First-principles data

| formula | symmetry | case | method | remark | result |
|---|---|---|---|---|---|
| B-Nb2O5 | C2/c | Ni on Nb's site | DFT (r2SCAN) | this charge state isn't settled | nearest-neighbour Ni–O distance, charge state -3 1.95 angstrom; Ni off-site displacement, q = -3 0.18 angstrom |
| ferroelectric LiNbO3 | R3c | Ni on Nb's site | DFT (r2SCAN) | this charge state isn't settled | nearest-neighbour Ni–O distance, charge state +2 1.81 angstrom; Ni off-site displacement, q = +2 0.48 angstrom; nearest-neighbour Ni–O distance, charge state +1 1.83 angstrom; Ni off-site displacement, q = +1 0.37 angstrom; nearest-neighbour Ni–O distance, charge state -2 1.90 angstrom; Ni off-site displacement, q = -2 0.12 angstrom |
| anatase titania | #141 | Ti-site Ni | DFT (r2SCAN) | - | nearest-neighbour Ni–O distance, charge state +4 1.79 angstrom; Ni off-site displacement, q = +4 0.27 angstrom |
| LiNbO3-type lithium metatantalate | - | Li-site Ni | DFT (r2SCAN) | - | nearest-neighbour Ni–O distance, charge state -1 1.85 angstrom; Ni off-site displacement, q = -1 0.83 angstrom |